Calculated properties

Compound & Space group & Case & Functional & Closest He-Si contact [Å] & Distance from He to the nearest ideal Zr lattice site (vacant) [Å] \\
\hline
ZrSi2 & No. 63 & one He atom captured by the Zr monovacancy, He in 10-fold Si coordination & r²SCAN & 2.59 & 0.07 \\